Computed values

We ran r²SCAN on tetragonal Cs2AlCl5 (cesium aluminum chloride) (I4mm, tetragonal) and found that its formation enthalpy is -2.1 eV per atom. When orthorhombic PdPtSi$_2$ (Pmn2$_1$) is calculated with AM05 (remark: doubtful: it includes the strain energy of another functional's geometry), the formation enthalpy is -0.7 eV per atom. When YGaAl3N5 (Imm2) is calculated with revTPSS (remark: doubtful: it includes the strain energy of another functional's geometry), the formation enthalpy is -1.1 eV per atom. We ran DFT-LDA on triclinic GaPOS$_3$ (P1) (remark: doubtful: it includes the strain energy of another functional's geometry) and found that its formation enthalpy is -0.9 eV per atom.